1. MgLaYAl (F-43m): PET-MAD-S 1.6 (machine-learned potential) lowest optical phonon frequency at Γ (imaginary shown as negative) 123.0 1/cm
2. LaNi4Sn (Cmmm): DFT-PBEsol lowest optical phonon frequency at Γ (imaginary shown as negative) 92.08 1/cm
3. Na2InLaIBr5 (P1): DFT-PBEsol lowest optical phonon frequency at Γ (imaginary shown as negative) 33.20 1/cm, average high-frequency dielectric constant 3.835, direction-averaged n(0) 1.958
4. Mg2GeO4 (Imma): rigid-ion Morse (force field) lowest optical phonon frequency at Γ (imaginary shown as negative) 150.9 1/cm
5. AgAuS2 (C2/m), +2% uniaxial strain along [100]: r²SCAN+D3(BJ) lowest optical phonon frequency at Γ (imaginary shown as negative) 40.93 1/cm
6. AgBeCuGeS4 (I-4): DFT-r2SCAN lowest optical phonon frequency at Γ (imaginary shown as negative) 67.95 1/cm
7. CoLuSi (P4/nmm): DFT-r2SCAN lowest optical phonon frequency at Γ (imaginary shown as negative) 101.4 1/cm
8. AlMnNiPt (F-43m): DFT-r2SCAN lowest optical phonon frequency at Γ (imaginary shown as negative) 139.3 1/cm
9. Na3AuO (Pm-3m), +1% biaxial strain in the (001) plane: DFT-PBEsol lowest optical phonon frequency at Γ (imaginary shown as negative) 78.16 1/cm
10. Ge2IrNi2Pt (P4mm): PET-OMat-S (machine-learned potential) lowest optical phonon frequency at Γ (imaginary shown as negative) 80.53 1/cm
11. AlAuCu (P3m1): DFT-PBEsol lowest optical phonon frequency at Γ (imaginary shown as negative) 84.32 1/cm
12. BaBiNbO6 (P312): PET-MAD-S 1.6+D3(BJ) (machine-learned potential) lowest optical phonon frequency at Γ (imaginary shown as negative) 68.22 1/cm
13. AlMgSrZn (F-43m), under 1.5 GPa pressure: MACE-MPA-0 (machine-learned potential) lowest optical phonon frequency at Γ (imaginary shown as negative) 102.8 1/cm
14. Cu2LaLuO2Se2 (P4mm), ε_biax = -2% in the (100) plane: r²SCAN+D4 lowest optical phonon frequency at Γ (imaginary shown as negative) 55.44 1/cm, average high-frequency dielectric constant 7.403, direction-averaged n(0) 2.721
15. Mn2OsSn (F-43m), cell parameters taken from Mn2FeSn: DFT-r2SCAN lowest optical phonon frequency at Γ (imaginary shown as negative) 153.7 1/cm
16. Ge3Si11 (R3m), uniaxially strained by +0.8% along [1-100]: PET-OMat-S (machine-learned potential) lowest optical phonon frequency at Γ (imaginary shown as negative) 53.06 1/cm